- β-Ga2O3 (space group C2/m), Zn on Ga's site next to Zr on Ga's site: HSE (remark: shallow levels aren't counted) most positive stable charge state 1 e, most negative stable charge state 0 e
- 4H-SiC, Cl_C: HSE (remark: shallow levels aren't counted) most positive stable charge state 3 e, most negative stable charge state -1 e